DFT results

tetragonal Mg4CsPAs2 (space group P4/mmm), +1% biaxial strain in the (100) plane
functional: r²SCAN
frequency of the lowest Γ-point optical mode (negative values denote imaginary frequencies): 37.67 cm-1
direction-averaged optical dielectric constant: 6.170
mean long-wavelength refractive index: 2.484